First-principles data

Crystal; Case; Method; Remark; Partial charge of the reacting O atom at the transition state from Bader analysis [e]; Partial charge of the reacting H atom at the transition state from Bader analysis [e]; Partial charge of the reacting Zr atom at the transition state from Bader analysis [e]; Partial charge of the reacting Cl atom at the transition state from Bader analysis [e]
amorphous SiO₂ surface bearing 4.1 OH groups per nm²; reaction O-H* + ZrCl4 → O-ZrCl3* + HCl, surface cell area 1.45 nm²; r2SCAN+rVV10; "one patch of a glass that a learned potential made; the slab has a lower form"; -1.49; 0.47; 2.50; -0.52